* Rh (No. 225), compression ∥ [110], all other σij = 0: r²SCAN Young's modulus E in the linear elastic regime 432 GPa
* W5Si3 (No. 140), W5Si3-type crystal, [110] tensile test, cell otherwise free to relax: r²SCAN Young's modulus E in the linear elastic regime 422 GPa
* GaSb (No. 216), stretched along [221], otherwise unconstrained: r²SCAN Young's modulus E in the linear elastic regime 96 GPa